Y$_{2}$Pd$_{5}$Ga$_{5}$ (Pmmm, No. 47) was studied in DFT (r2SCAN), where its Y 4d PDOS at E$_{F}$ (states/eV/Y atom) equals 0.75, its Pd 4d PDOS at E$_{F}$ (states/eV/Pd atom) equals 0.26, its Ga 4s PDOS at E$_{F}$ (states/eV/Ga atom) equals 0.042 and its Ga 4p PDOS at E$_{F}$ (states/eV/Ga atom) equals 0.44.
Within DFT (r2SCAN), CaCu$_{4}$Au$_{8}$ (I4/mmm, No. 139) is found to have a Ca 3d PDOS at E$_{F}$ (states/eV/Ca atom) of 0.19, a Cu 3d PDOS at E$_{F}$ (states/eV/Cu atom) of 0.10 and an Au 5d PDOS at E$_{F}$ (states/eV/Au atom) of 0.067.
Within DFT (r2SCAN), Sc3PTe2 (C2/c) is found to have a Sc 3d PDOS at E$_{F}$ (states/eV/Sc atom) of 1.06, a P 3p PDOS at E$_{F}$ (states/eV/P atom) of 0.050, a Te 5s PDOS at E$_{F}$ (states/eV/Te atom) of 0.005 and a Te 5p PDOS at E$_{F}$ (states/eV/Te atom) of 0.068.
Nb3Fe8Ga (R3m) was studied in DFT (r2SCAN), where its Nb 4d PDOS at E$_{F}$ (states/eV/Nb atom) equals 1.29, its Fe 3d PDOS at E$_{F}$ (states/eV/Fe atom) equals 0.57, its Ga 4s PDOS at E$_{F}$ (states/eV/Ga atom) equals 0.018 and its Ga 4p PDOS at E$_{F}$ (states/eV/Ga atom) equals 0.28.
Within DFT (r2SCAN), TaReSi (P-62m) is found to have a Ta 5d PDOS at E$_{F}$ (states/eV/Ta atom) of 1.07, a Re 5d PDOS at E$_{F}$ (states/eV/Re atom) of 0.90 and a Si 3p PDOS at E$_{F}$ (states/eV/Si atom) of 0.093.
Y$_{3}$Rh$_{2}$Si$_{2}$ (Pbcm, No. 57) was studied in DFT (r2SCAN), where its Y 4d PDOS at E$_{F}$ (states/eV/Y atom) equals 0.61, its Rh 4d PDOS at E$_{F}$ (states/eV/Rh atom) equals 0.30 and its Si 3p PDOS at E$_{F}$ (states/eV/Si atom) equals 0.25.
Within DFT (r2SCAN), LaRuGa$_{5}$ (P4/mmm, No. 123) is found to have a La 5d PDOS at E$_{F}$ (states/eV/La atom) of 0.33, a La 4f PDOS at E$_{F}$ (states/eV/La atom) of 0.085, a Ru 4d PDOS at E$_{F}$ (states/eV/Ru atom) of 0.54, a Ga 4s PDOS at E$_{F}$ (states/eV/Ga atom) of 0.028 and a Ga 4p PDOS at E$_{F}$ (states/eV/Ga atom) of 0.21.
RhV$_{3}$S$_{6}$ (P-1, No. 2) was studied in DFT (r2SCAN), where its Rh 4d PDOS at E$_{F}$ (states/eV/Rh atom) equals 0.044, its V 3d PDOS at E$_{F}$ (states/eV/V atom) equals 0.11 and its S 3p PDOS at E$_{F}$ (states/eV/S atom) equals 0.030.
Within DFT (r2SCAN), ScPd$_{3}$Ge$_{2}$ (C2/m, No. 12) is found to have a Sc 3d PDOS at E$_{F}$ (states/eV/Sc atom) of 0.87, a Pd 4d PDOS at E$_{F}$ (states/eV/Pd atom) of 0.31, a Ge 4s PDOS at E$_{F}$ (states/eV/Ge atom) of 0.040 and a Ge 4p PDOS at E$_{F}$ (states/eV/Ge atom) of 0.48.
La$_{3}$YS$_{4}$ (Cmmm, No. 65) was studied in DFT (r2SCAN), where its La 5d PDOS at E$_{F}$ (states/eV/La atom) equals 0.82, its La 4f PDOS at E$_{F}$ (states/eV/La atom) equals 0.21, its Y 4d PDOS at E$_{F}$ (states/eV/Y atom) equals 0.70 and its S 3p PDOS at E$_{F}$ (states/eV/S atom) equals 0.065.
Within DFT (r2SCAN), Ba$_{2}$Mg$_{16}$Al (R3m, No. 160) is found to have a Ba 5d PDOS at E$_{F}$ (states/eV/Ba atom) of 1.16 and an Al 3p PDOS at E$_{F}$ (states/eV/Al atom) of 0.57.
Within DFT (r2SCAN), Ta$_{2}$FeCoRh$_{2}$Zn$_{2}$ (P-4m2, No. 115) is found to have a Ta 5d PDOS at E$_{F}$ (states/eV/Ta atom) of 0.40, a Fe 3d PDOS at E$_{F}$ (states/eV/Fe atom) of 0.90, a Co 3d PDOS at E$_{F}$ (states/eV/Co atom) of 0.22, a Rh 4d PDOS at E$_{F}$ (states/eV/Rh atom) of 0.32 and a Zn 3d PDOS at E$_{F}$ (states/eV/Zn atom) of 0.010.